## CH<sub>2</sub>CHOH on Mo(110)
optB88-vdW//rev-vdW-DF2 results
remark: the same calculation in rev-vdW-DF2 missed its lab check on binding energies
Gibbs adsorption energy within the harmonic approximation at 200 °C and 10 Pa: -0.46 eV
Gibbs adsorption energy within the harmonic approximation at 300 °C and 10 Pa: -0.18 eV
Gibbs adsorption energy within the harmonic approximation at 400 °C and 10 Pa: 0.09 eV

## one Zn atom on free-standing graphene bearing a double vacancy with 4 rim substitutions alternating between N and O
rev-vdW-DF2 on r2SCAN+rVV10 geometries results
remark: not checked against measurements; a trap on the path costs more to leave; leaving the opening costs more; this method shows no barrier at that structure
through-plane migration barrier across the sheet from the landing site: -0.03 eV

## amorphous 10:1:1 indium-gallium-zinc oxide, O atom (bonded to 3 In and 1 Ga; 2.89 Å from the defect) at interstitial H (charge -1; as a hydroxyl; nearest metals Ga at 2.4 Å, In at 2.8 Å, In at 3.0 Å, In at 3.1 Å and In at 3.1 Å)
LAK on r2SCAN geometries results
remark: such values missed their lab check; a learned potential made the glass; metals trap two of the electrons, and in HSE06 such forms are almost never as stable as charge +1; includes a lasting rearrangement of the glass
C_Q(¹⁷O): -2.58 MHz

## PbCdLi<sub>2</sub> [#225]
PBEsol + Boltzmann transport with electron-phonon scattering results
remark: the same calculation in r2SCAN missed its lab check on Hall coefficients for a constant mean free path; may not be converged
low-field ordinary Hall constant at 295 K (positive if hole-like): 0.122 ×10⁻¹⁰ m³/C
lattice-scattering-limited Hall mobility at 295 K: 0.80 cm²/(V s)

## TaNF<sub>4</sub>(ads) on nitrogen-terminated ε-TaN(10-11)
RPBE//rev-vdW-DF2 results
remark: the same calculation in rev-vdW-DF2 missed its lab check
E<sub>form</sub> using solid Ta and HF, NH<sub>3</sub> and H<sub>2</sub> gases as references: -7.06 eV

## perovskite-type SrTiO<sub>3</sub> in which germanium replaces 1 of the titanium atoms in 8 formula units, R-3, stress-free
r2SCAN+rVV10 results
remark: not checked against measurements; its symmetry isn't settled
maximum displacement of oxygen atoms from their ideal sites: 0.11 angstrom

## manganese segregated at the Cu(111)∥N-terminated wz-AlN(000-1) coincidence interface, one impurity atom per 0.72 nm², near-coincidence match of 13:9 surface cells, in-plane rotation 13.9°, misfit accommodated by straining AlN -2.2% and -2.2%
DFT (r2SCAN) results
remark: not checked against measurements; an idealized interface, with no sites tried inside the AlN; the fracture surfaces are metastable; the conductor would break within itself first
solute segregation energy to the free Cu fracture surface relative to a substitutional site in bulk Cu (negative if bound): -0.50 eV

## gaseous MoCp, name: (cyclopentadienyl)molybdenum
PBE0-D3(BJ)//ωB97X-D3(BJ) results
VIE: 6.13 eV
IE_ad: 5.79 eV

## otherwise clean Si(001)-2×1 with one As atom in the nearest like top site not bonded to the site, reaction H* + H* → H2(g) (recombinative desorption) at the two atoms of one dimer (Si-H and Si-H), surface supercell of 2.36 nm²
rev-vdW-DF2//r2SCAN+rVV10 results
remark: not checked against measurements
energy of reaction to the separated products: 1.87 eV
reaction energy to the adsorbed products, before desorption: 1.80 eV
desorption energy of the gaseous product: 0.07 eV

## CH<sub>3</sub>CHC(ads) → CH<sub>2</sub>CHC(ads) + H(ads) on NiSi(111) with mixed Ni/Si termination
RPBE//rev-vdW-DF2 results
E<sub>a</sub> from the adsorbed reactant: 1.28 eV

## gaseous WO(OH), name: hydroxooxotungsten
binary-encounter-Bethe (BEB) theory on Hartree-Fock orbitals with an ωB97M-V threshold results
remark: not checked against measurements; Hartree-Fock's electronic state may differ from DFT's
peak value of the total electron ionisation cross-section Q<sub>ion</sub>: 7.73 Å²
electron energy E<sub>max</sub> at peak ionization cross section: 84 eV

## hydroxylated hexagonal La2O3(0001), with 10.0 OH per nm², reaction aniline → NHPh* + H* (by N-H scission), 1.20 nm² cell, gas at 10 Pa
transition-state theory on rev-vdW-DF2//r2SCAN+rVV10 results
remark: this method missed its lab check on sticking probabilities; includes a rearrangement of the surface; the product can fall back, so it assumes a further step that takes 1 s; the product is barely a minimum; the slab has a lower form; the surface has many forms, and lower ones may exist; with estimated vibrations
log₁₀ of the net reaction rate per surface site (s⁻¹) at 150 °C, side reactions ignored: -7.0
log₁₀ of the net reaction rate per surface site (s⁻¹) at 250 °C, side reactions ignored: -8.4
log₁₀ of the net reaction rate per surface site (s⁻¹) at 350 °C, side reactions ignored: -9.3
log₁₀ of the net reaction rate per surface site (s⁻¹) at 450 °C, side reactions ignored: -10.0

## OH-covered amorphous InGaZnO<sub>4</sub> (6.9 nm⁻²), etch step *In + *OH + HF(g) + H2O(g) → *In-F + H2O(g) + H2O(g) (HF turning OH into H2O, with H2O as the proton's relay, with its F going to In), cell area 1.16 nm²
rev-vdW-DF2//r2SCAN+rVV10 results
remark: not checked against measurements; a barrierless path may exist; a higher saddle may lie on the way; one patch of a glass that a learned potential made; the saddle covers only a later part of the step; the surface is metastable, as it has a lower form
ΔE‡ relative to the adsorbed state: 0.18 eV
saddle-point energy relative to the separated reactants: -1.49 eV
overall barrier including desorption (largest rise from any state to a later one): 1.22 eV

## hydroxylated α-quartz SiO<sub>2</sub>(0001) (9.7 geminal silanols/nm²), etch step (*O)2SiF2 + CF4(g) → (*O)SiF3 + *OCF3 (CF4 breaking the Si-O back bond), in-plane cell area of 1.44 nm²
r2SCAN+rVV10 results
vibrational zero-point correction to ΔE‡ with respect to the pre-reaction adsorption complex: 0.00 eV
zero-point energy correction to the TS energy with respect to the isolated reactants: 0.01 eV
ΔE<sub>ZPE</sub> of adsorption into the pre-reaction state: 0.01 eV
ΔZPE_rxn (separated reactants → product): 0.05 eV

## C(0001) (graphite), one impact of a neutral 36 eV Ar atom, incident along the normal, on a line that passes 0.08 Å from C at the top and 1.36 Å from C at the top, slab at 0 K, at the moment of the greatest force on the projectile
DFT (r2SCAN) results
remark: not checked against measurements; one trajectory, not a mean
potential energy referenced to the undisturbed surface and a distant projectile: 18.35 eV

## CoH(PF3)2 adsorbed on Co(0001)
rev-vdW-DF2 results
remark: some starts fell apart, so it may be short-lived
shortest Co_ads–Co_surf distance: 2.29 angstrom
shortest interfacial H–Co bond, adsorbate H to surface Co: 1.79 angstrom
longest Co-P bond length in the adsorbate: 2.08 angstrom
longest F-P bond length in the adsorbate: 1.60 angstrom
Co-H bond length of the adsorbed species: 1.76 angstrom

## isolated slab with 2 metal-atom layers built from bulk ferroelectric Pca21 HfO<sub>2</sub> in the (100) orientation, c as the polar axis, 2 O removed from each side per 25 Å² cell, 2 F added for every O removed
r2SCAN+rVV10 results
remark: not checked against measurements
γ<sub>surf</sub> (mean of both faces, relative to the crystal and free HF and H2O at 0 K): -1.1 J m⁻²
E − E<sub>ref</sub> (ref.: bulk monoclinic P21/c with isolated HF and H<sub>2</sub>O at 0 K): -818.5 meV per cation
ΔE<sub>bulk</sub> of the parent phase relative to the m-phase (P21/c): 44.8 meV per cation
vacuum-level difference ΔE<sub>vac</sub> between the two sides (absolute value): 0.01 eV

## bare Si(100), with buckled dimers (p(2×2)), one impact of a neutral 12 eV He atom, incident along the normal, on a line that passes 1.79 Å from Si at the top and 0.84 Å from Si 1.4 Å below the top, slab at 0 K
r2SCAN molecular dynamics results
remark: one trajectory, not a mean
residual kinetic energy of the retained atoms when the run ends at 110 fs: 1.58 eV
final ΔE<sub>pot</sub> (t = 110 fs): 1.59 eV
cumulative energy removed by heat-bath damping at the end of the run (t = 110 fs): 0.06 eV

## a-In-Zn-O (cation ratio In:Zn = 2:1), O atom (bonded to 4 In at 2.15 to 2.21 Å), pristine, quenched model 2
LAK on r2SCAN geometries results
remark: such values missed their lab check; a learned potential made the glass
C_Q(¹⁷O): 1.90 MHz

## pair of neutral B and P atoms in vacuum, lowest electronic state found, unrestricted calculation
scalar-relativistic r2SCAN results
⟨S**2⟩ at r = 1.3 Å: 0.04
⟨S**2⟩ at r = 1.4 Å: 0.07
⟨S**2⟩ at r = 1.5 Å: 2.01

## adsorption system of AlF<sub>3</sub> on hydroxylated Al<sub>2</sub>O<sub>3</sub>(0001) (α phase), 15.3 bridging OH nm^-2, molecularly adsorbed at 0.73 per nm²
r2SCAN+rVV10 results
deformation energy of the substrate: 0.58 eV
adsorbate preparation energy: 0.70 eV
interaction energy between the deformed adsorbate and the deformed surface: -4.16 eV
non-local dispersion part of the adsorption energy: -0.24 eV
zero-point energy change upon adsorption (ΔZPE): 0.04 eV
highest harmonic vibrational frequency of the adsorbate: 837 cm⁻¹

## otherwise hydrogen-terminated 4H-SiC(000-1) surface with steps one bilayer high, reaction SiCl2(g) + CH3* → CH2(SiHCl2)* (insertion in a surface bond) at a surface Si atom at a step's edge, H* on an Si next to the site, 2.62 nm² cell
r2SCAN+rVV10 results
ΔE<sub>ZPE</sub> of the intrinsic activation barrier (adsorbed state → TS): -0.11 eV
ZPE correction to the transition state energy, referenced to the separated reactants: -0.08 eV
ZPE(adsorbed state before reaction) − ZPE(separated reactants): 0.03 eV
change in zero-point energy from the separated reactants to the product: 0.01 eV

## gas-phase DEA reaction HONO + e⁻ → N(OH) + O⁻, parent molecule: nitrous acid
B2GP-PLYP-D3(BJ)//ωB97X-D3(BJ) results
remark: not checked against measurements
thermodynamic threshold (T = 0 K): 3.93 eV

## bare Si0.5Ge0.5(100), with buckled dimers (p(2×2)) versus amorphous SiO2 with 4.1 OH per nm², initial uptake of GeCl4 with no inhibitor, partial pressure of the precursor: 10 Pa
transition-state theory on rev-vdW-DF2//r2SCAN+rVV10 (no better than guessing on published processes) results
remark: this method missed its lab check on sticking probabilities; first steps on ideal surfaces, not a film's selectivity; one patch of a glass that a learned potential made; the reference surface relaxed to a lower form; the slab has a lower form; this approach missed its lab check on selectivity; uptake on SiO2 may be too high
log10 of the uptake rate on bare SiGe over that on SiO2 (400 °C): 5.7
log10 of the uptake rate on bare SiGe over that on SiO2 (500 °C): 5.1
log10 of the uptake rate on bare SiGe over that on SiO2 (600 °C): 4.6